Computed values

rhombohedral HfSeH2 (#166), 2D sheet, 3-layer-thick film by rVV10 => cleaving energy 0.44 J/m²
trigonal Mg7In2 (#162), (10-11)-oriented surface, 8.1 Å thick film by r2SCAN => mean nearest-neighbor separation 2.987 Å, distance between the top and bottom atomic planes of the slab 6.187 Å, shortest interatomic distance 2.937 Å
delafossite LaCuO2 (R-3m), W substituting for Cu, 1 in 8 by r2SCAN (remark: doubtful: differences from other cells or methods may come from unequal k-meshes, smearings or other settings) => maximum atom-resolved spin moment 0.459 μB
CaPtAl (P-62m), (10-10) surface, 11.8 Å film by PET-OMat-S (machine-learned potential) => γ_surf 0.89 J/m²
monoclinic K4ZnCdPbSn (#8) by PBEsol => bulk modulus B 15 GPa
tetragonal Mo2FeB2 (molybdenum iron boride) (#127), Zn substitutional on Fe, 1 of 6 replaced by PBEsol => lattice parameter along the a axis 5.717 Å, lattice parameter c 3.145 Å, mean distance between the dopant and its 4 nearest neighbours 2.355 Å, relative change in volume per atom 0.748 %
Ni4Cu3Zn (I4/mmm) by PET-OMat-S (machine-learned potential) => C44 123.4 GPa, ν (Hill average) 0.372, longitudinal wave speed c_L in a polycrystal 5.075 km/s, transverse elastic wave velocity in the polycrystal 2.293 km/s, Debye temperature derived from elastic moduli 341.8 K
tetragonal AgIn4 (#87), (001)-oriented surface, 7.3 Å thick film by r2SCAN (remark: doubtful: the cell's symmetry or starting geometry may have kept it from a lower structure) => electron work function 4.18 eV
trigonal Sn3As2Se6 (#147), Sb substitutional on Sn (6-fold site), 1 of 9 replaced by rev-vdW-DF2 => substitution energy 1.04 eV
orthorhombic CrF5 (chromium(V) fluoride) (#57) by M08-HX => calculated highest occupied to lowest unoccupied eigenvalue gap 7.014 eV, maximum atom-resolved spin moment 1.138 μB
orthorhombic SrPd2As3P (#44) by PBEsol => mean atomic volume 21.7 Å3/atom
monoclinic SnTiO3 (#11), (010)-oriented surface, 5.6 Å thick film by PBEsol => ionization energy 5.36 eV
monoclinic Lu2Zr2O7 (#12), (110)-oriented surface, 5.4 Å thick film by PBEsol => calculated smallest direct gap 3.332 eV
perovskite manganese metatitanate, (001)-oriented surface, 10.2 Å thick film by PBEsol+U (remark: not the ground state) => maximum atom-resolved spin moment 4.639 μB
Ti3Se4 (P63/m), N substituting for Se (6-fold site), 12.5% N by r2SCAN => lattice parameter along the a axis 9.774 Å, lattice parameter c 3.384 Å, mean distance between the dopant and its 6 nearest neighbours 2.318 Å, relative change in volume per atom -7.744 %
rhombohedral CsHSe (#160), (11-20)-oriented surface, 11.2 Å thick film by PET-OMat-S (machine-learned potential) => γ_surf 0.13 J/m²
Ti8Co5Ir3 (I4/mmm) by HSE06 => calculated band gap 0.00 eV
TiRuRhZn, (110) film, about 9 Å thick by optPBE-vdW => density of states within about 0.2 eV of the Fermi energy 0.644 states/eV per atom
ThOHCl (R-3m) by MACE-MPA-0+D3(BJ) (machine-learned potential) => lowest zone-centre optic mode frequency (negative when imaginary) 60.85 1/cm
rhombohedral AcScO3 (#167) by r2SCAN => lattice parameter along the a axis 5.843 Å, lattice parameter c 14.06 Å
orthorhombic FePd3Cu (#63), (010)-oriented surface, 8.9 Å thick film by vdW-DF-C09 => electron work function 4.94 eV
tetragonal Cs2NiCl5 (#107), (100)-oriented surface, 18.0 Å thick film by HSE06 => mean nearest-neighbor separation 2.566 Å, distance between the top and bottom atomic planes of the slab 17.68 Å, shortest interatomic distance 2.197 Å
hexagonal La3TiAlS7 (#173) by r2SCAN+rVV10 => maximum atom-resolved spin moment 1.310 μB
orthorhombic NaCdAs (#62), (001)-oriented surface, 16.0 Å thick film by r2SCAN+rVV10+SOC (remark: doubtful: it includes the strain energy of another functional's geometry) => γ_surf 0.63 J/m²